Simulation summary

compound  space group  method  result
Pb8Bi9Te9  C2/m  r2SCAN+rVV10  density 8.71 g/cm³; energy above competing phases 39 meV/atom; cohesive energy 2.98 eV/atom; states at Fermi level 0.15 per eV per atom
EuCu<sub>18</sub>In<sub>9</sub>Ga<sub>7</sub>HfO<sub>36</sub>  P3m1  r2SCAN  density 6.46 g/cm³; energy above competing phases 84 meV/atom; cohesive energy 4.55 eV/atom; states at Fermi level 0.10 per eV per atom
Cu15Sb4BTe20  I-4  r2SCAN  density 6.16 g/cm³; energy above competing phases 52 meV/atom; cohesive energy 3.05 eV/atom; states at Fermi level 0.38 per eV per atom
Co<sub>3</sub>Ge<sub>5</sub>Sb<sub>2</sub>O<sub>20</sub>  Cmm2  r2SCAN+U  density 6.34 g/cm³; energy above competing phases 48 meV/atom
NiAu31Tl15PbSb4P28  Pm  LDA  density 10.88 g/cm³; energy above competing phases 41 meV/atom; states at Fermi level 0.29 per eV per atom
LiCaMgPd<sub>13</sub>Si<sub>2</sub>  P4mm  r2SCAN  density 9.00 g/cm³; energy above competing phases 51 meV/atom; cohesive energy 4.30 eV/atom; states at Fermi level 0.59 per eV per atom
HfSn<sub>2</sub>O<sub>6</sub>  P4<sub>2</sub>/mnm  r2SCAN  density 7.69 g/cm³; energy above competing phases 34 meV/atom; cohesive energy 5.80 eV/atom
Sr3Th2Sn2As6  P-3m1  HSEsol  density 6.43 g/cm³; energy above competing phases 23 meV/atom
Mn8Pd15Ge8H  F-43m  r2SCAN  density 9.28 g/cm³; energy above competing phases 71 meV/atom; cohesive energy 4.16 eV/atom; states at Fermi level 0.41 per eV per atom
Li6InN3  Cc  r2SCAN  density 3.40 g/cm³; energy above competing phases 20 meV/atom; cohesive energy 3.05 eV/atom
Ti<sub>3</sub>Tc<sub>2</sub>Ru  Cmmm  r2SCAN  density 8.33 g/cm³; energy above competing phases 1 meV/atom; cohesive energy 6.12 eV/atom; states at Fermi level 0.82 per eV per atom
RuTa<sub>2</sub>O<sub>6</sub>  P4<sub>2</sub>/mnm  r2SCAN  density 8.96 g/cm³; energy above competing phases 80 meV/atom; cohesive energy 6.88 eV/atom